First-principles data

r²SCAN+SOC gives P on the S site (P_S) (next to 2 Hf and 1 Sb) in a sheet of HfSbS4 (1 in 24) an electron work function of 6.01 eV.